r2SCAN on HSE06 geometries gives Sr on Hf's site next to interstitial H in monoclinic HfO2 in P21/c (charge 0, spin 1/2, about C1 symmetry, nucleus: Sr with 7 O at 2.30 to 2.49 Å and 1 H at 2.75 Å, part of the defect, 2.36 Å from the atom with the most spin) (remark: this charge is never the stable one; the isotropic part lacks core polarization) an a_iso(⁸⁷Sr) of -23.4 MHz and an axial hyperfine constant b(⁸⁷Sr) (with A∥ = a + 2b) of -5.89 MHz.